First-principles data

1. ligand redistribution RhCl3(g) + SiH(CH3)3(g) → RhHCl2(g) + SiCl(CH3)3(g): transition-state theory with Eckart tunneling on CCSD(T)//ωB97X-D3(BJ) (remark: not checked against measurements; in ωB97M-V at 300 °C it's limited by collisions, so only an upper bound; a ground state's spin is unsure; needs a change of spin, so may be far slower; overstated, as the saddle lies below the reactants; its basis overbinds saddles with such heavy atoms, so the barrier is probably too low) log10 of the rate constant in cm³ molecule⁻¹ s⁻¹ (100 °C, singlet path, high-pressure limit) -9.5, log10 of the rate constant in cm³ molecule⁻¹ s⁻¹ (200 °C, singlet path, high-pressure limit) -9.5, log10 of the rate constant in cm³ molecule⁻¹ s⁻¹ (300 °C, singlet path, high-pressure limit) -9.4, log10 of the rate constant in cm³ molecule⁻¹ s⁻¹ (400 °C, singlet path, high-pressure limit) -9.4
2. reaction of GeH2(OH)2 with H2O to form GeH(OH)3 and H2 in the gas phase: transition-state theory with Eckart tunneling on PW6B95-D3(BJ)//ωB97X-D3(BJ) (remark: the same calculation in ωB97M-V missed its lab check on rates) log10 of the rate constant in cm³ molecule⁻¹ s⁻¹ (100 °C, high-pressure limit) -34.3, log10 of the rate constant in cm³ molecule⁻¹ s⁻¹ (200 °C, high-pressure limit) -30.1, log10 of the rate constant in cm³ molecule⁻¹ s⁻¹ (300 °C, high-pressure limit) -27.2, log10 of the rate constant in cm³ molecule⁻¹ s⁻¹ (400 °C, high-pressure limit) -25.2
3. gas-phase protolysis Rh(EtCp)(CO)2 + HCOOH → Rh(HCOO)(CO)2 + EtCpH, EtCpH: 1-ethylcyclopentadiene: transition-state theory with Eckart tunneling on PW6B95-D3(BJ)//ωB97X-D3(BJ) (remark: the same calculation in ωB97M-V missed its lab check on rates; part of the path wasn't followed, so the barrier may be higher) log10 of the rate constant in cm³ molecule⁻¹ s⁻¹ (100 °C, high-pressure limit) -28.6, log10 of the rate constant in cm³ molecule⁻¹ s⁻¹ (200 °C, high-pressure limit) -25.8, log10 of the rate constant in cm³ molecule⁻¹ s⁻¹ (300 °C, high-pressure limit) -24.0, log10 of the rate constant in cm³ molecule⁻¹ s⁻¹ (400 °C, high-pressure limit) -22.6
4. gas-phase protolysis MoH2Cp2 + HBr → MoHCp2Br + H2: transition-state theory with Eckart tunneling on ωB97M-V//ωB97X-D3(BJ) (remark: this method missed its lab check on rates) log10 of the rate constant in cm³ molecule⁻¹ s⁻¹ (100 °C, high-pressure limit) -24.8, log10 of the rate constant in cm³ molecule⁻¹ s⁻¹ (200 °C, high-pressure limit) -22.3, log10 of the rate constant in cm³ molecule⁻¹ s⁻¹ (300 °C, high-pressure limit) -20.6, log10 of the rate constant in cm³ molecule⁻¹ s⁻¹ (400 °C, high-pressure limit) -19.4
5. reaction of SiH2ClNH2 with NH3 to form SiH2(NH2)2 and HCl in the gas phase: transition-state theory with Eckart tunneling on r²SCAN-D4//ωB97X-D3(BJ) (remark: the same calculation in ωB97M-V missed its lab check on rates) log10 of the rate constant in cm³ molecule⁻¹ s⁻¹ (100 °C, high-pressure limit) -18.3, log10 of the rate constant in cm³ molecule⁻¹ s⁻¹ (200 °C, high-pressure limit) -17.3, log10 of the rate constant in cm³ molecule⁻¹ s⁻¹ (300 °C, high-pressure limit) -16.6, log10 of the rate constant in cm³ molecule⁻¹ s⁻¹ (400 °C, high-pressure limit) -16.1
6. the gas-phase protolysis Sn(NH2)Cl3 + NH3 → Sn(NH2)2Cl2 + HCl: transition-state theory with Eckart tunneling on CCSD(T)//ωB97X-D3(BJ) (remark: the same calculation in ωB97M-V missed its lab check on rates; its basis overbinds saddles with such heavy atoms, so the barrier is probably too low) log10 of the rate constant in cm³ molecule⁻¹ s⁻¹ (100 °C, high-pressure limit) -20.4, log10 of the rate constant in cm³ molecule⁻¹ s⁻¹ (200 °C, high-pressure limit) -19.0, log10 of the rate constant in cm³ molecule⁻¹ s⁻¹ (300 °C, high-pressure limit) -18.0, log10 of the rate constant in cm³ molecule⁻¹ s⁻¹ (400 °C, high-pressure limit) -17.3
7. gas-phase ligand exchange Cu(dmap)2 + Al(CH3)3 → Cu(dmap)(CH3) + Al(dmap)(CH3)2, dmap: 1-dimethylamino-2-propoxide: transition-state theory with Eckart tunneling on PBE0-D3(BJ)//ωB97X-D3(BJ) (remark: not checked against measurements; overstated, as the saddle lies below the reactants; the pair may be trapped as a complex) log10 of the rate constant in cm³ molecule⁻¹ s⁻¹ (100 °C, high-pressure limit) -9.9, log10 of the rate constant in cm³ molecule⁻¹ s⁻¹ (200 °C, high-pressure limit) -11.1, log10 of the rate constant in cm³ molecule⁻¹ s⁻¹ (300 °C, high-pressure limit) -12.0, log10 of the rate constant in cm³ molecule⁻¹ s⁻¹ (400 °C, high-pressure limit) -12.6
8. ligand redistribution GaH2(CH3)(g) + SiH4(g) → GaH3(g) + SiH3CH3(g): transition-state theory with Eckart tunneling on r²SCAN-D4//ωB97X-D3(BJ) (remark: not checked against measurements) log10 of the rate constant in cm³ molecule⁻¹ s⁻¹ (100 °C, high-pressure limit) -27.5, log10 of the rate constant in cm³ molecule⁻¹ s⁻¹ (200 °C, high-pressure limit) -24.5, log10 of the rate constant in cm³ molecule⁻¹ s⁻¹ (300 °C, high-pressure limit) -22.5, log10 of the rate constant in cm³ molecule⁻¹ s⁻¹ (400 °C, high-pressure limit) -21.0